Simulation summary

We ran HSE12 on the (001) face of FeAuSb4 (space group P2_1/c, #14) (12.9 Å slab) (remark: doubtful: it includes the strain energy of another functional's geometry) and found that its surface energy γ is 0.57 J/m^2.
We ran HSE06 on the (100) surface of Zr3TiN4 (space group I4/mmm) (6.7 Å film) (remark: doubtful: it includes the strain energy of another functional's geometry) and found that its surface energy γ is 1.44 J/m^2.
When the (010) face of Zr2NiCu (space group P2_1/m, #11) (4.1 Å slab) is calculated with r2SCAN+rVV10, the surface energy γ is 2.07 J/m^2.
We ran N12 on the (110) surface of Ca2Hf3O8 (space group C2/m) (16.4 Å film) (remark: doubtful: it includes the strain energy of another functional's geometry) and found that its surface energy γ is 1.08 J/m^2.
When the (100) face of FeGaAl (space group I4mm, #107) (12.1 Å slab) is calculated with SevenNet-l3i5 (machine-learned potential), the surface energy γ is 1.69 J/m^2.
When the (110) face of Sc2IrPt (space group P4/mmm, #123) (9.1 Å slab) is calculated with HSE06 (remark: doubtful: it includes the strain energy of another functional's geometry), the surface energy γ is 1.57 J/m^2.
When the (110) face of Zr2Ti2CrN5 (space group I4/mmm, #139) (4.4 Å slab) is calculated with PBEsol (remark: doubtful: the cell isn't fully relaxed), the surface energy γ is 1.43 J/m^2.
We ran r2SCAN on the (001) face of Nb6Mo5Co (space group Immm, #71) (13.5 Å slab) and found that its surface energy γ is 2.87 J/m^2.
We ran r2SCAN on the (101) face of MnCo3Al2 (space group P4/mmm, #123) (5.4 Å slab) (remark: doubtful) and found that its surface energy γ is 2.52 J/m^2.
We ran SCAN on the (010) surface of Sr2CaP4 (space group Fdd2) (12.8 Å film) (remark: doubtful: it includes the strain energy of another functional's geometry) and found that its surface energy γ is 0.58 J/m^2.
We ran HSE06 on the (100) face of Rh3Al (space group I4/mmm, #139) (5.7 Å slab) (remark: doubtful: it includes the strain energy of another functional's geometry) and found that its surface energy γ is 2.49 J/m^2.
When the (10-10) face of Pt2NiAl4 (space group R-3m, #166) (4.8 Å slab) is calculated with SevenNet-0 (machine-learned potential), the surface energy γ is 1.40 J/m^2.
We ran PBEsol+D3(BJ) on the (010) face of CuSbS (space group Pnma, #62) (4.0 Å slab) (remark: doubtful: it includes the strain energy of another functional's geometry) and found that its surface energy γ is 0.79 J/m^2.
When the (110) face of CoPt (space group I4_1/amd, #141) (9.2 Å slab) is calculated with r2SCAN (remark: doubtful: it includes the strain energy of another functional's geometry), the surface energy γ is 2.08 J/m^2.
We ran optB86b-vdW on the (010) face of LaYCo2 (space group Amm2, #38) (8.0 Å slab) (remark: doubtful: it includes the strain energy of another functional's geometry) and found that its surface energy γ is 1.41 J/m^2.
We ran HSE06 on the (001) surface of Nb2WMo6 (space group C2/m) (9.8 Å film) (remark: doubtful: it includes the strain energy of another functional's geometry) and found that its surface energy γ is 3.30 J/m^2.
When the (101) face of V8Mo (space group I4/mmm, #139) (8.5 Å slab) is calculated with r2SCAN+SOC (remark: doubtful: it includes the strain energy of another functional's geometry), the surface energy γ is 2.81 J/m^2.
We ran r2SCAN on the (010) face of AgCuSnTe3 (space group P2_1/m, #11) (8.6 Å slab) (remark: doubtful: it includes the strain energy of another functional's geometry) and found that its surface energy γ is 0.27 J/m^2.
We ran MS-PBEl on the (11-20) surface of RuPt (space group R-3m) (5.4 Å film) (remark: doubtful: it includes the strain energy of another functional's geometry) and found that its surface energy γ is 2.57 J/m^2.
When the (11-20) surface of SnZrBr6 (space group R-3) (6.8 Å film) is calculated with rMS-RPBEl (remark: doubtful: it includes the strain energy of another functional's geometry), the surface energy γ is -0.01 J/m^2.
When the (010) surface of MgSnZn2O4 (space group Cm) (8.4 Å film) is calculated with HSE12 (remark: doubtful: it includes the strain energy of another functional's geometry), the surface energy γ is 0.45 J/m^2.
We ran r2SCAN on the (100) surface of Th2Pd2In (space group P4/mbm) (7.8 Å film) and found that its surface energy γ is 1.54 J/m^2.
When the (100) face of CdHg4Se2Te3 (space group I-4m2, #119) (4.5 Å slab) is calculated with HSEsol (remark: doubtful: it includes the strain energy of another functional's geometry), the surface energy γ is 0.17 J/m^2.
We ran TM on the (010) face of Bi2S2Se (space group Immm, #71) (8.3 Å slab) (remark: doubtful: it includes the strain energy of another functional's geometry) and found that its surface energy γ is 0.32 J/m^2.